First-principles data

r²SCAN predicts that molybdic oxide (MoO3) (space group P4/nmm, tetragonal) has a highest zone-centre vibration of the computed cell of 1006 cm⁻¹. r²SCAN predicts that a Mg-on-Sc substitution (MgSc) in scandium aluminum antimonide ScAlSb2 (space group R3m, rhombohedral) (1 out of 7) has a calculated widest gap near the Fermi level of 1.041 eV and a calculated gap between filled and empty levels of 0.000 eV. HSE06@PBE predicts that the (11-20) surface of InGaAlAs3 (space group P3m1) (6.2 Å film) has an electron affinity of 4.49 eV. GGA-PBEsol predicts that a Sb-on-Te substitution (SbTe) in a sheet of molybdenum(IV) telluride (MoTe2) (12.5% Sb-doped) (remark: doubtful) has a work function of 4.99 eV. GGA-PBEsol gives the (110) surface of zinc-blende BP (space group F-43m) (6.4 Å film) an electron affinity of 5.23 eV. GGA-PBE gives a (100)-oriented Ti4CN surface (space group C2/m, monoclinic) (thickness t = 4.5 Å) a surface energy of 1.83 J/m2. GGA-PBE predicts that Sn4Si3GeO16 (space group Imm2, orthorhombic) has a lattice constant a of 6.480 Å, a lattice constant b of 6.506 Å and a lattice constant c of 11.96 Å. r²SCAN predicts that the (100) surface of GeTiO4 (space group P-421m) (6.8 Å film) has an ionization energy of 8.36 eV. LDA predicts that the nickel gallium antimonide Ni2GaSb (space group Pmn2_1, orthorhombic) has a density of states within about 0.2 eV of the Fermi level of 0.320 states/eV per atom. r²SCAN predicts that the vanadium cobalt silicide VCoSi (space group F-43m, cubic) has a lowest optical phonon at the zone centre (negative if imaginary) of 306.7 cm⁻¹. optB88-vdW predicts that a neutral Se vacancy defect (VSe) (next to 2 Mo and 1 Nb) in niobium tungsten molybdenum selenide Nb2WMoSe8 (space group Pmm2, orthorhombic) (24-atom supercell, referenced to the pure elements) (remark: doubtful: it includes the strain energy of another functional's geometry) has a defect formation energy of 2.60 eV. GGA-PBEsol predicts that the (11-20) surface of GeSiCSn (space group R3m) (5.6 Å film) has a surface energy of 1.23 J/m2. r²SCAN gives the (100) surface of scandium(III) oxide (Sc2O3) (space group C2/m, monoclinic) (thickness t = 5.6 Å) an ionization energy of 6.64 eV. GGA-PBE predicts that a neutral Na vacancy defect (VNa) (site 4 of 4) in Na4Mg4Sb3P (space group Cm, monoclinic) (48-atom simulation cell) (remark: doubtful) has a net spin moment of the cell of 0.411 μB and a largest spin moment on one atom of 0.021 μB. PET-MAD-S 1.6 (machine-learned potential) gives intermetallic BaCaMg8Y2 (space group P3m1, trigonal) a shear modulus (Hill average) of 20.18 GPa, a Young's modulus (Hill average) of 49.56 GPa, a highest zone-centre vibration of the computed cell of 285.9 cm⁻¹ and an energy of mixing from CaMg4Y and BaMg4Y in the P-6m2 structure of 0.722 meV/atom. GGA-PBE gives CsCl-type cobalt monosilicide a net moment of 0.28 μB/atom. vdW-DF-cx gives the (100) surface of hafnium dioxide (HfO2) (space group Pca2_1, orthorhombic) (thickness t = 5.2 Å) (remark: doubtful: it includes the strain energy of another functional's geometry) a surface energy of 1.63 J/m2. vdW-DF-cx gives a (11-20)-oriented delafossite silver indium oxide surface (space group R-3m, rhombohedral) (thickness t = 9.9 Å) an electron affinity of 4.63 eV. GGA-PBEsol predicts that a neutral Ti-on-Ta antisite in TiTaC2 (space group R-3m) (28-atom cell) has a density of states within about 0.4 eV of the Fermi level of 0.282 states/eV per atom. GGA-PBEsol predicts that a (001)-cut slab of moly disilicide (MoSi2) (thickness ~8 Å, Ge replacing the outermost Si atoms) (remark: doubtful) has a density of states within about 0.2 eV of the Fermi level of 0.586 states/eV per atom. GGA-PBEsol predicts that the (010) surface of zirconium titanium silicide ZrTiSi2 (space group Pmc2_1, orthorhombic) (thickness t = 15.4 Å) has a work function of 3.80 eV. r²SCAN gives the hafnium titanium silicide HfTiSi4 (space group Amm2, orthorhombic) a density of states within about 0.4 eV of the Fermi level of 0.247 states/eV per atom. HSE06@PBE gives a freestanding sheet of Ga2SeS (space group P3m1, trigonal) (2-layer slab) (remark: doubtful) an ionization energy of 5.88 eV. MACE-MPA-0 (machine-learned potential) gives the (11-20) surface of PtTe2 (space group P-3m1) (4.1 Å film) a surface energy of 0.46 J/m2. PBE+D3(BJ) predicts that a (11-20)-oriented In2PSb surface (space group R3m, rhombohedral) (thickness t = 4.4 Å) (remark: doubtful: it includes the strain energy of another functional's geometry) has a surface energy of 0.49 J/m2. HSE06+D3(BJ) gives Na3AsS2Se2 (space group P2_1, monoclinic) a calculated band gap of 1.80 eV. SCAN gives a neutral Al vacancy defect (VAl) in AlBN2 (space group P-4m2, tetragonal) (32-atom simulation cell) a net spin moment of the cell of 3 μB and a largest spin moment on one atom of 0.493 μB. MACE-MPA-0 (machine-learned potential) gives a Pb-on-Mo substitution (PbMo) in WMoGeSi3 (space group P4mm, tetragonal) (1 out of 4) a substitution energy of 6.59 eV. PBE+D3(BJ) gives W2SSe3 (space group P2_1/m, monoclinic) a calculated band gap of 0.84 eV. HSE06@PBE gives a freestanding sheet of In2SeS (space group R3m, rhombohedral) (1 ML) a calculated band gap of 2.50 eV. revPBE gives the (110) surface of L10 CoPt (space group P4/mmm) (3.8 Å film) a density of states within about 0.2 eV of the Fermi level of 1.397 states/eV per atom, a spin polarisation near the Fermi level of -75.15 % and a largest spin moment on one atom of 2.023 μB. LDA gives the magnesium zinc oxide MgZn5O6 (space group P-4m2, tetragonal) (remark: doubtful: it includes the strain energy of another functional's geometry) an energy of mixing from MgO and ZnO in the Pm-3n structure of -2.659 meV/atom.